Simulation summary

B3LYP-D4/C-PCM predicts that the intermediate formed during Al–N scission of the AlN model cluster AlF2(H2O)-NHAl(OH)2(H2O) by aqueous HF (3 further explicit waters, etchant at 1 mol/L, a path on which the metal first binds the new group; at this point: with the bond whole and a new group other than water on the metal) has a length of the Al–N bond to the leaving group of 1.999 Å.
ωB97X-D3(BJ) gives the transition state of the gas-phase ligand exchange Co(Me-amd)2 + Al(CH3)3 → Co(Me-amd)(CH3) + Al(Me-amd)(CH3)2 (quartet path, step 2 of 2; Me-amd: N,N'-dimethylacetamidinate) an Al–N separation for the bond created by the reaction of 2.04 Å and an aluminum-nitrogen bond order from Mayer analysis for the bond that the reaction forms of 0.94.
B3LYP-D4/C-PCM gives the first transition state in the aqueous cleavage of the Al-N bond of Al(OH)2(H2O)-NH2 (a cluster model of AlN) by H3PO4 (3 further explicit waters, etchant at 1 mol/L, a path on which the metal first binds the new group; at this point: Al-O forms) a length of the Al–N bond to the leaving group of 1.956 Å, an unsigned wavenumber of the imaginary mode of 93 cm-1, a length of the partially formed Al-O bond of 2.772 Å and an attack angle relative to the bond to the leaving group of 176 degrees.
B3LYP-D4/C-PCM predicts that the intermediate in the aqueous cleavage of the Al-N bond of Al(NH2)2(NH3)-NHAl(NH2)2(NH3) (a cluster model of AlN) by HF2⁻ (3 further explicit waters, etchant at 1 mol/L, a path on which the metal first binds the new group; at this point: with the bond whole and a new group other than water on the metal) has a length of the Al–N bond to the leaving group of 2.017 Å.
B3LYP-D4/C-PCM gives the intermediate formed during Al–N scission of the AlN model cluster AlCl2(H2O)-NH2 by aqueous HF (3 further explicit waters, etchant at 1 mol/L, a path on which the metal first binds the new group; at this point: with the bond whole and a new group other than water on the metal) a length of the Al–N bond to the leaving group of 2.012 Å, an Al–F distance to the incoming group of 1.779 Å and an angle subtended at the central atom by the added group and the leaving group of 91 degrees.